Calculated properties

Task: estimate the DFT (PBEsol) result for CuRh2O4 (Fd-3m, no. 227).
Answer: theoretical band gap E_g 0.00 eV

Task: estimate the TASK result for YMn2C2 (I4/mmm, no. 139) (non-spin-polarized).
Answer: theoretical band gap E_g 0.00 eV

Task: estimate the r2SCAN meta-GGA result for HfTaSi (P-62m, no. 189).
Answer: theoretical band gap E_g 0.00 eV

Q: What does GW (G0W0@r²SCAN) give for β-tin monosulfide (Cmcm, no. 63) (biaxially strained by +2% in the (010) plane, cell otherwise fixed)?
A: The theoretical band gap E_g is 1.24 eV.
In the lab, unstrained SnS (Pnma) shows a band gap of 1.09 eV (300 K, indirect).